[r2SCAN+rVV10//rev-vdW-DF2] reaction Ru(Cp)* + O* → Ru(cyclo[CCHCHCHCH])* + OH* on Ru(10-11) (remark: the same calculation in rev-vdW-DF2 missed its lab check): Ea relative to separately adsorbed reactants = 1.58 eV
[RPBE//rev-vdW-DF2] the reaction CH2C(O)O* + O* → CHC(O)O* + OH* on Ir(211): Ea relative to separately adsorbed reactants = 1.88 eV
[RPBE//rev-vdW-DF2] surface step RhCl3* + H* → RhCl2* + HCl* on the Al/Rh-terminated (110) face of RhAl (remark: only an estimate, as no saddle converged): Ea relative to separately adsorbed reactants = 0.37 eV
[RPBE//rev-vdW-DF2] the reaction Al(CH3)2Cl2* + Ir(CO)3* → Ir(CH3)(CO)3* + Al(CH3)Cl2* on Al/Ir-terminated IrAl(110) (remark: further bonds break past the saddle): Ea relative to separately adsorbed reactants = 1.14 eV
[optB88-vdW//rev-vdW-DF2] acac_ad + H2O_ad → Hacac_ad + OH_ad on the (110) surface of Mo, Hacac: acetylacetone (enol), acac: acetylacetonate (remark: the same calculation in rev-vdW-DF2 missed its lab check): Ea relative to separately adsorbed reactants = 0.20 eV
[RPBE//rev-vdW-DF2] elementary step cyclo[C(CHCH)CHCHCHCH]* + O* -> cyclo[C(CHC)CHCHCHCH]* + OH* on the Co(0001) surface (remark: close to its periodic image, so may depend on the cell's size): Ea relative to separately adsorbed reactants = 1.35 eV
[rev-vdW-DF2] MoF6* + SiI3* → MoF5* + SiFI3* step on the (112) surface of tetragonal MoSi2 with Si termination (remark: this method missed its lab check; only an estimate, as no saddle converged; further bonds break past the saddle): Ea relative to separately adsorbed reactants = 1.31 eV
[rev-vdW-DF2] reaction Ta(N(CH3)2)3N* + H* → Ta(N(CH3)2)2N* + HN(CH3)2* on N-terminated ε-TaN(10-11) (remark: this method missed its lab check; a lower path, on which other bonds change too, may exist): Ea relative to separately adsorbed reactants = 2.22 eV
[RPBE//rev-vdW-DF2] the reaction Al(CH3CH(CH2)CH3)3Cl* + Ti(CH3)Cl2* → Al(CH3CH(CH2)CH3)2Cl* + Ti(CH3CH(CH2)CH3)(CH3)Cl2* on Al-terminated γ-TiAl(110) (remark: may include the slab's own magnetism): Ea relative to separately adsorbed reactants = 1.14 eV
[optB88-vdW//rev-vdW-DF2] the reaction Al(CH3)* + H* → Al* + CH4* on Rh(211) (remark: the same calculation in rev-vdW-DF2 missed its lab check): Ea relative to separately adsorbed reactants = 1.21 eV
[RPBE//rev-vdW-DF2] reaction Ti(N(CH3)2)3(Cp)* + H* → Ti(N(CH3)2)2(Cp)* + HN(CH3)2* on Al-terminated Al3Ti(110) (remark: a lower path, on which other bonds change too, may exist; only an estimate, as no saddle converged): Ea relative to separately adsorbed reactants = 1.14 eV
[RPBE//rev-vdW-DF2] the reaction NH3* + Cl* → NH2* + HCl* on Al-terminated Al3Ta(110) (remark: a lower minimum lies just before the saddle): Ea relative to separately adsorbed reactants = 1.38 eV
[optB88-vdW//rev-vdW-DF2] reaction of an adsorbed hydrogen atom with Ti(CH3)2* to produce surface-bound Ti(CH3) and CH4 species on the Si-terminated C49-TiSi2(021) facet (unit cell with a < c < b) (remark: the same calculation in rev-vdW-DF2 missed its lab check; a bond is so stretched that an adsorbate may be little more than its pieces; the barrier may be far too high, as the path may not begin at the reactant's lowest pose; the path may not begin at the reactant's pose): Ea relative to separately adsorbed reactants = 1.12 eV
[rev-vdW-DF2] surface reaction ScCl3* + AlCl2* ⟶ AlCl3* + ScCl2* on the Al/Sc-terminated Al3Sc(111) slab (remark: this method missed its lab check; the barrier may be too low, as DFT didn't follow the whole path; the top lies below the separated reactants or products): Ea relative to separately adsorbed reactants = 0.56 eV